{"compound": "Cl on O's site in a stack of monoclinic ZrO2(010) between TiN(001) electrodes", "system": "2.3 Å from the electrode's outer plane at interface 1, at a site bonded to 1 Ti + 2 Zr, 9.2×10¹³ per cm²", "method": "r²SCAN", "remark": "one site in one model; includes another atom's leaving its site", "Bader charge transfer from defect to electrode, in electrons gained by the electrode": 0.39, "d_min of the Cl atom (bond to Zr) [Å]": 2.53, "Q_Bader(Cl) [e]": -0.73}
{"compound": "interstitial H atom in a stack of orthorhombic Hf0.5Zr0.5O2 sandwiched between W(001) electrodes", "system": "N = 7.5×10¹³ cm⁻², 1.5 Å from the electrode's outermost plane at interface 2", "method": "HSE06", "remark": "one site in one model", "Bader charge transfer from defect to electrode, in electrons gained by the electrode": -0.39, "Q_Bader(H) [e]": -0.59}